Computed values

Calculations on CdZn2Rh6Ba3 (C2/m, No. 12) with DFT (PBEsol) (remark: doubtful: it relaxed to a cell whose proportions differ from the given one's by over 8%) yield a formation energy from the elements of -0.20 eV atom⁻¹.

Calculations on Pb3Pt4Ti4Si (Amm2, No. 38) with rev-vdW-DF2 (remark: doubtful: it includes the strain energy of another functional's geometry) yield a formation energy from the elements of -0.53 eV atom⁻¹.

Calculations on Sc3Sb2Se (Immm) with r2SCAN meta-GGA yield a formation energy from the elements of -1.37 eV atom⁻¹.

Calculations on Ti2Na2RbCsO6 (Amm2, No. 38) with HSE06 hybrid DFT yield a formation energy from the elements of -2.51 eV atom⁻¹.

Calculations on ordered Rb0.5K0.5O3 (C2/m, No. 12) with DFT-LDA (remark: doubtful: it includes the strain energy of another functional's geometry) yield a formation energy from the elements of -0.92 eV atom⁻¹.

Calculations on ordered InP0.75As0.25 (R-3m, No. 166) with MACE-MPA-0 (machine-learned potential) yield a formation energy from the elements of -0.01 eV atom⁻¹.

With DFT-LDA, we obtain for Hf2PSe2 (R-3m, No. 166) a formation energy from the elements of -1.36 eV atom⁻¹.

Calculations on TaWTi2C4 (Pmm2) with r2SCAN meta-GGA yield a formation energy from the elements of -0.23 eV atom⁻¹.

With DFT-LDA, we obtain for InGa2Sb3 (I-4m2) (remark: doubtful: it includes the strain energy of another functional's geometry) a formation energy from the elements of -0.10 eV atom⁻¹.

Calculations on PtLaAl (P4/nmm, No. 129) with DFT (PBEsol) yield a formation energy from the elements of -0.98 eV atom⁻¹.

Calculations on Sn9Si (I-4) with r²SCAN+SOC yield a formation energy from the elements of 0.04 eV atom⁻¹.

Calculations on AlYGe (P-62m, No. 189) with rSCAN yield a formation energy from the elements of -0.64 eV atom⁻¹.